* a-HfO$_2$ with a surface OH coverage of 6.7 per nm², reaction O-[C5H13O2Si]* + Hf(NEtMe)4 → O-Hf(NEtMe)3* + [C5H13O2Si]NEtMe* (Hf(NEtMe)4 = tetrakis(ethylmethylamido)hafnium) at a full inhibitor layer of trimethoxy(propyl)silane (bound by Si(nPr)(OMe)3 + H* → SiC5H13O2* + CH4O; 2.5 per nm²), less one molecule per cell,, simulation cell cross-section 1.19 nm²: r²SCAN+rVV10 (remark: an unconfirmed saddle; one patch of a glass that a learned potential made) TS bond length of the reacting Si–N pair 1.77 Å, TS bond length of the reacting Hf–O pair 2.00 Å, TS bond length of the reacting Si–O pair 2.35 Å, TS bond length of the reacting Hf–N pair 2.97 Å